[B1WC] KAsF4 [C2, monoclinic]: median optical transition energy E_med = 12.43 eV
[hybrid DFT (HSE06)] Rh4P4SeS3 [R3, rhombohedral]: median optical transition energy E_med = 4.687 eV, E_mix (ref. RhPSe and RhPS, both P213) = 11.50 meV per atom